At the r²SCAN+rVV10 level, C₉H₁₀F₆O₅ (P2₁) shows a heat of formation of -0.87 eV atom⁻¹.
At the r²SCAN with spin–orbit coupling level, AcH(CN₂) (P2₁/m) shows a spin splitting of the valence band of 0.00 meV, a spin-splitting parameter α of the valence band of 0.00 eV Å, a conduction-electron spin splitting of 0.00 meV and a linear spin-splitting coefficient of the conduction band of 0.00 eV Å.
According to r²SCAN+rVV10 shifted to the HSE06 gap, Cs₃GeSe₃ (C2/c) has a static refractive index n(0) of 2.14, a high-frequency dielectric constant of 4.58, a n(589 nm) of 2.30, a static electronic birefringence of 0.011, a Δn(589 nm) of 0.098 and an E_onset (direct absorption, α = 1/μm) of 2.64 eV.
According to r²SCAN+rVV10, LiPb₂Te₄Y (P2/m) has an electron effective mass along the b axis of 0.24 m_0, an electron effective mass along [101] of 1.1 m_0 and an electron effective mass along [10−1] of 14 m_0.
At the r2SCAN meta-GGA level, double perovskite O₆RuSr₂Tb shows an electron effective mass m* of 1.00 m_0.
At the r2SCAN meta-GGA level, Fe₂PSiZr (I4mm) shows a real dielectric function ε_1(633 nm) of 2.5 and an optical dielectric constant (imaginary part, 633 nm) of 14.
At the r2SCAN meta-GGA level, Gd₂Ge₂OSr₂ (I4/mmm) shows a strontium 4d density of states at the Fermi energy per eV per strontium atom of 0.042, a gadolinium 5d density of states at the Fermi energy per eV per gadolinium atom of 0.076, a gadolinium 4f density of states at the Fermi energy per eV per gadolinium atom of 0.005, a germanium 4s density of states at the Fermi energy per eV per germanium atom of 0.006, a germanium 4p density of states at the Fermi energy per eV per germanium atom of 0.19 and an oxygen 2p density of states at the Fermi energy per eV per oxygen atom of 0.014.
At the r2SCAN meta-GGA level, CrNi₉Sb₂ (P4/mmm) shows a heat of formation of -0.05 eV atom⁻¹.
At the r²SCAN+rVV10 level, Cs3ThNp2Se6 (C2/m) shows an avg. Bader charge (Cs) of 0.74 e, an avg. Bader charge (Th) of 2.15 e, an avg. Bader charge (Np) of 1.73 e and an avg. Bader charge (Se) of -1.31 e.
According to HSE06 hybrid DFT, Mo₃O₁₆P₄ (P2₁/c) has a calculated smallest direct band-gap energy E_g,dir of 1.82 eV.
At the r²SCAN+U shifted to the HSE06 gap level, Ba₄FeO₈Ta (Cmmm) shows a static refractive index n(0) of 2.05, a high-frequency dielectric constant of 4.19, a n(589 nm) of 2.10, a static electronic birefringence of 0.043, a Δn(589 nm) of 0.053 and a V-number of 25.
According to r²SCAN+rVV10, C₈H₇IO₄ (Fdd2) has a heat of formation of -0.30 eV atom⁻¹.
According to r²SCAN+rVV10, As₄Ba₃Ca₃P₂ (P-62m) has an EFG V_zz (P) of 13.5 ×10²¹ V/m² and an EFG asymmetry parameter η at the P site of 0.00.
At the r2SCAN meta-GGA level, CuF₉K₃Zn₂ (C2/m) shows a splitting between the top valence band and the next same-spin band of 0.58 eV.
At the r²SCAN+rVV10 level, the 193Ir Mössbauer spectrum of NbIrSe4 (Pmn21) shows a site-averaged isomer shift δ_IS (rel. to Ir metal) of -0.48 mm/s.
At the r2SCAN meta-GGA level, AsHfSi (P4/nmm) shows a hafnium 5d density of states at the Fermi energy per eV per hafnium atom of 0.38, a silicon 3p density of states at the Fermi energy per eV per silicon atom of 0.18, an arsenic 4s density of states at the Fermi energy per eV per arsenic atom of 0.015 and an arsenic 4p density of states at the Fermi energy per eV per arsenic atom of 0.27.
According to r²SCAN+rVV10, CeCl₂H (P6₃/mmc) has an avg. Bader charge (Ce) of 1.97 e, an avg. Bader charge (H) of -0.58 e and an avg. Bader charge (Cl) of -0.70 e.
At the r2SCAN meta-GGA level, Fe₅Ni₇ (C2/m) shows a Drude plasma frequency of 5.93 eV, an rms Fermi velocity ⟨v_F²⟩^(1/2) of 4.80 ×10⁵ m/s, a ρ·λ of 9.95 ×10⁻¹⁶ Ω m², a lowest free-carrier plasma energy of 5.79 eV, a largest principal value of ω_p of 6.07 eV and a resistivity scaling figure of merit ρλ for the best axis of 9.11 ×10⁻¹⁶ Ω m².
At the r²SCAN+rVV10 level, Cu₂InSe₄Sn (I-42m) shows an imaginary part of the interband dielectric function at 0.5 eV of 0.00, an imaginary part of the interband dielectric function at 0.75 eV of 0.43, an imaginary part of the interband dielectric function at 1 eV of 3.2, an imaginary part of the interband dielectric function at 1.25 eV of 12, an imaginary part of the interband dielectric function at 1.5 eV of 7.2 and an imaginary part of the interband dielectric function at 2 eV of 3.8.
According to r2SCAN meta-GGA, BaF₅Y (P2₁/m) has a density of states effective mass for electrons of 0.67 m_0, a CB effective density of states at 300 K of 1.4e+19 cm⁻³, an energy separation to the next conduction band of 0.85 eV, a m_h* of 3.8 m_0, a m_h* (DOS) of 7.2 m_0 and a valence-band effective DOS at 300 K of 4.9e+20 cm⁻³.
At the r²SCAN+rVV10 level, CsTe₃TmZn (Cmcm) shows a 11 component of the elastic stiffness tensor in Voigt notation of 58.1 GPa, a 12 component of the elastic stiffness tensor in Voigt notation of 13.7 GPa, a 13 component of the elastic stiffness tensor in Voigt notation of 9.1 GPa, a 22 component of the elastic stiffness tensor in Voigt notation of 29.4 GPa, a 23 component of the elastic stiffness tensor in Voigt notation of 11.0 GPa and a 33 component of the elastic stiffness tensor in Voigt notation of 71.4 GPa.
At the r²SCAN+rVV10 level, C20H15FN2O2 (P-1) shows a C 2p electron count per atom (filled states) of 2.7, an occupied C 2p band centre relative to the VBM of -5.25 eV, a H 1s electron count per atom (filled states) of 0.7, an occupied H 1s band centre relative to the VBM of -5.98 eV, an O 2p electron count per atom (filled states) of 4.1 and an occupied O 2p band centre relative to the VBM of -5.80 eV.
According to r2SCAN meta-GGA, CaGaMg (Pnma) has a heat of formation of -0.39 eV atom⁻¹.
According to r²SCAN with spin–orbit coupling, C₄H₁₆In₂N₂S₇Sb₂ (C2/c) has a spin splitting of the valence band of 0.00 meV, a spin-splitting parameter α of the valence band of 0.00 eV Å, a conduction-electron spin splitting of 0.00 meV and a linear spin-splitting coefficient of the conduction band of 0.00 eV Å.